Simulation summary

Q: What does r²SCAN+rVV10 with HSE06 band edges give for Na2Te (110) [Fm-3m] with an In2O3 (110) [Ia-3] overlayer?
A: The VBO (film − the substrate) is -1.78 eV and the CBO (film − the substrate) is -1.90 eV.

Q: What does DFT (r2SCAN) give for Mg2Zn2InNS4 (space group P3m1)?
A: The formation energy per atom is -1.05 eV atom⁻¹.